elementary step Rh(CH2CHCH2)* + O* → Rh(CH2CHCH)* + OH* on Rh(111); rev-vdW-DF2 (remark: this method missed its lab check); E_a relative to separately adsorbed reactants 1.33 eV
the reaction Ir(EtCp)* + O* → Ir(cyclo[C(CHCH3)CHCHCHCH])* + OH* on Ir(211); rev-vdW-DF2 (remark: this method missed its lab check); E_a relative to separately adsorbed reactants 1.23 eV
the reaction Ru(C2H5)Cp(CO)2* + H* → RuCp(CO)2* + C2H6* on Ru(0001); rev-vdW-DF2 (remark: this method missed its lab check); E_a relative to separately adsorbed reactants 1.18 eV
Co(CH2CHCH2)(CO)3 + H → Co(CO)3 + CH3CHCH2 reaction with all species adsorbed on Co/Si-terminated CoSi(100); r2SCAN+rVV10//rev-vdW-DF2 (remark: the same calculation in rev-vdW-DF2 missed its lab check; the energy of spin polarization is rev-vdW-DF2's; the saddle is only one stage's, and another may be higher; DFT didn't follow the whole path; the slab's lower magnetic state isn't used); E_a relative to separately adsorbed reactants 0.96 eV
Ti(N(CH3)2)2Cl2* + AlI2* → Ti(N(CH3)2)2Cl* + AlClI2* on the Al-terminated γ-TiAl(110) surface; r2SCAN+rVV10//rev-vdW-DF2 (remark: the same calculation in rev-vdW-DF2 missed its lab check; a lower minimum lies just before the saddle; the slab's lower magnetic state isn't used); E_a relative to separately adsorbed reactants 0.49 eV
surface reaction AlCl2(ads) + CuI(ads) → AlCl2I(ads) + Cu(ads) on Al-terminated θ-CuAl2(001); rev-vdW-DF2 (remark: this method missed its lab check; the saddle is only one stage's, and another may be higher; DFT didn't follow the whole path); E_a relative to separately adsorbed reactants 0.56 eV
conversion of adsorbed TaCl5 and adsorbed SiH3 into adsorbed TaCl4 and adsorbed SiH3Cl on Si-terminated TaSi2(10-12); r2SCAN+rVV10//rev-vdW-DF2 (remark: the same calculation in rev-vdW-DF2 missed its lab check; the barrier may be far too high, as the path may not begin at the reactant's lowest pose; further bonds break past the saddle); E_a relative to separately adsorbed reactants 1.08 eV
reaction of adsorbed cyclo[CH(O)CHCHCHCHCH] with adsorbed O to adsorbed cyclo[CCHCH(O)CHCHCH] and OH on Mo(321); optB88-vdW//rev-vdW-DF2 (remark: the same calculation in rev-vdW-DF2 missed its lab check); E_a relative to separately adsorbed reactants 1.56 eV